Compound; Symmetry; System; Theory; Remark; Result
amorphous HfO2 on amorphous InGa3Zn2O8; -; "added F atom (bonded to 1 Zn at 2.16 Å and 2 Hf at 2.25 to 2.50 Å; at the interface) at an O vacancy with added 2 F (charge 0; 0.2 Å into the amorphous HfO2 from the interface) in a stack"; HSE06 ΔSCF; "atoms' shifts narrowly missed their lab check; one small model of the interface; includes a wider rearrangement of the stack; a lower structure may be missing"; core-level F 1s binding energy (on a scale that puts the mean O 1s line of the amorphous HfO2 at 531 eV, calibrated to one measured line of each element) 685.25 eV
wurtzite GaN; P63mc; Fe on Ga's site next to Li on Ga's site, charge +1, spin 3, about Cs symmetry, nucleus: Fe with 4 N at 1.84 to 1.95 Å, part of the defect and with the most spin; HSE06 hybrid DFT; "transition-metal guests' couplings missed their lab check; may be spin-contaminated; the orbital term is left out, and may be large"; "⁵⁷Fe hyperfine principal value of smallest magnitude -8.40 MHz; principal value of A(⁵⁷Fe) with the middle absolute value -9.24 MHz; largest-magnitude principal value of the ⁵⁷Fe hyperfine tensor -12.5 MHz; core-electron contribution to the iron-57 contact hyperfine constant -20.8 MHz"
Si (silicon); Fd3̄m, #227; vacancy-type Frank partial with interstitial C at its core,, Burgers vector 1/3⟨111⟩, line along ⟨110⟩, fault plane (111), core structure: 5/7 ring, with every atom fourfold, one defect per 15.4 Å of line; HSE06 on r²SCAN geometries; not checked against measurements; "most stable charge state at the dislocation core with the Fermi level at mid-gap 0.00 e; most stable charge state in the bulk with the Fermi level at mid-gap 0.00 e; charge transition level ε(+1/0) in the bulk, relative to the VBM 0.32 eV; charge transition level ε(0/-1) in the bulk, relative to the VBM 1.02 eV"
a shorted capacitor of polar (Pca21) Hf0.5Zr0.5O2 (001) between Ta-ended TaN(111) electrodes; -; 8 cation planes thick, ordered alloy, rock-salt TaN strained to fit the film, abrupt single-domain model, polarization counted from cubic fluorite, with 1/2 O added and 1/2 H added for each outermost cation at its top interface, polarized away from the top interface, at the interface that the polarization points toward; r²SCAN+rVV10; "not checked against measurements; an electrode reconstructed"; "areal density of contacts between oxygen in the film and tantalum in the electrode 10.1 per nm²; shortest O(film)–Ta(electrode) distance 2.01 Å; average contact length d_avg from oxygen in the film to tantalum in the electrode 2.14 Å; areal density of contacts between zirconium in the film and tantalum in the electrode 16.4 per nm²; shortest Zr(film)–Ta(electrode) distance 2.89 Å; average contact length d_avg from zirconium in the film to tantalum in the electrode 3.36 Å"
sapphire (aluminum oxide); -; nearest-neighbor Ge_Al–Si_Al pair, charge +1, spin 1/2, about C1 symmetry, nucleus: O with 3 Al at 1.85 to 2.00 Å and 1 Ge at 1.87 Å, 1.87 Å from the atom with the most spin; PBEsol on HSE06 geometries; "this charge is never the stable one; the sign means little, as η is near 1"; electric quadrupole interaction constant eQV_zz/h of O-17 -2.86 MHz
monoclinic zirconium dioxide; -; Nᵢ, total spin moment of 1 μB in the 0 charge state and 0 μB in the -1 charge state, with a metastable structure in the 0 charge state; r2SCAN meta-GGA; "one charge is never the lowest (negative U); such values missed their lab check"; photoluminescence linewidth at 0 K for recombination of a conduction-band electron with the defect in charge state 0 0.52 eV
α-cristobalite SiO₂(101) with a single-silanol density of 4.9 nm⁻²; -; "reaction O-AlMe2* + MeNH2 → O-AlMe(NHMe)* + CH4 (co-reactant's ligand exchange; following O-H* + AlMe3 → O-AlMe2* + CH4; the grafted Al is bonded to one O and one OH of the surface), 1.63 nm² supercell"; RPBE//r²SCAN+rVV10; r2SCAN+rVV10 missed its lab check on barriers; "activation energy Ea measured from the adsorbed state 1.06 eV; transition-state energy relative to the separated reactants 0.22 eV; reverse activation energy relative to the adsorbed products 0.43 eV"
GaF₃(011̄2) surface at its five-coordinated site; -; reaction Ga(en)* + 3 F* → Ga vacancy + GaF3(en)(g) (en = ethylenediamine) at a top Ga atom (originally bonded to 5 F), 2.01 nm² surface cell; r²SCAN+rVV10; not checked against measurements; E_des of the etch product 6.11 eV
surface obtained by adding 7.6 F atoms per nm² to bare Mo(100); -; recoil ejection of MoF from the surface, MoF kicked as a unit along the outward surface normal, shared ligands included, bound by 9 Mo-Mo, 1 Mo-F and 1 F-Mo bonds, Mo 1.52 Å below the topmost atom, 0.79 nm² supercell, T = 0 K, one 8.575 eV recoil trajectory; r²SCAN molecular dynamics; -; "local moment μ(MoF) (within atomic spheres, t = 15.12 fs) 1.57 μ_B; local moment μ(MoF) (within atomic spheres, t = 32.21 fs) 2.79 μ_B; local moment μ(MoF) (within atomic spheres, t = 51.55 fs) 3.34 μ_B; local moment μ(MoF) (within atomic spheres, t = 74.42 fs) 3.70 μ_B; local moment μ(MoF) (within atomic spheres, t = 100.57 fs) 3.76 μ_B; local moment μ(MoF) (within atomic spheres, t = 129.99 fs) 3.90 μ_B"
wurtzite AlN; P63mc; Mg on Al's site next to S on N's site, charge +1, spin 1/2, about Cs symmetry, nucleus: S with 3 Al at 2.19 to 2.22 Å and 1 Mg at 2.35 Å, part of the defect, 3.16 Å from the atom with the most spin; HSE06 hybrid DFT; the isotropic part lacks core polarization; "³³S A-tensor eigenvalue with the smallest absolute value 3.24 MHz; principal component of A(³³S) with the second-largest magnitude 3.36 MHz; ³³S principal hyperfine coupling constant of largest magnitude 22.0 MHz"
free-standing 6-cation-layer (0001) slab of hexagonal P-3m1 La₂O₃; -; clean 2×2 slab cell, 1 Y replacing La per 53 Å² cell, dopants one cation layer below the surface, indices w.r.t. the 3.9 × 3.9 × 6.1 Å cell; LDA on r²SCAN+rVV10 geometries; not checked against measurements; "solution energy (taking up bixbyite Y2O3 and giving off hexagonal La2O3) 0.148 eV per Y; vacuum-level step change ΔΔE_vac (doped minus undoped, dopant side minus opposite side) 0.02 eV"
reaction Ru(EtCp)* + O* → Ru* + cyclo[C(CH2CH3)(O)CHCHCHCH]* on Ru(10-15); -; -; harmonic transition-state theory on rev-vdW-DF2; "this method missed its lab check on barriers; an adsorbate's ring lies on the surface, and has nearly left its metal; the saddle is only one stage's, and another may be higher; the barrier may be far too high, as the path may not begin at the reactant's lowest pose; DFT didn't follow the whole path"; "log10(kf/s⁻¹) at 200 °C, per site at unit coverages -15.7; log10(kf/s⁻¹) at 300 °C, per site at unit coverages -10.7; log10(kf/s⁻¹) at 400 °C, per site at unit coverages -7.2"
rutile GeO2 (P42/mnm) with Ce on 6.25% of the Ge sites (2.2×10²¹ cm⁻³); -; periodic array of neutral dopants, at the undoped r2SCAN lattice, site symmetry mmm; r2SCAN meta-GGA; "not checked against measurements; another form is close in energy, and other methods may prefer it"; "stress-free strain along c 1.627 %; eigenstrain perpendicular to the c axis 1.288 %; lattice strain Δa/a0 normalised by the number of dopant atoms per unit volume 6.26 Å3; calculated band gap change due to dopant-induced lattice strain alone -0.592 eV"
(0001) surface of β-Si₃N₄ bearing 6.0 NH₂ and 6.0 NH per square nanometer; -; band of the symmetric N-H stretch of weakly hydrogen-bonded NH2 bonded to Hf and Si (2 modes per cell) at the reacting site after the step N-H* + N-Hf(NH2)3* → (N)2Hf(NH2)2* + NH3 (earlier: HfCl4 binds at N-H and loses Cl as HCl, then NH3 replaces the grafted group's Cl with NH2, releasing HCl (three times)), cell area 1.5 nm²; rev-vdW-DF2; "not checked against measurements; the product may have lower forms"; IIR per cell (E ⊥ surface) 2.1 km/mol
gas-phase dissociation CoCp(CO)(SMe2) → CoCp(SMe2) + CO; -; -; PBE0-D3(BJ)//ωB97X-D3(BJ); "not checked against measurements; a ground state's spin is unsure"; bond dissociation energy (BDE) at 0 K 1.29 eV
GaAs (gallium(III) arsenide); F4̄3m, #216; substitutional Mg on the Ga site at the Ga-core vacancy-type Frank partial, Burgers vector b = 1/3⟨111⟩, dislocation line ∥ ⟨110⟩, stacking fault plane (111), most stable core found, defect spacing along the line 16.0 Å; r2SCAN meta-GGA; -; "d_min(Mg–X) in bulk, X = any neighboring atom, charge state -1 2.54 Å; Löwdin charge of Mg in the bulk, charge state -1 1.43 e"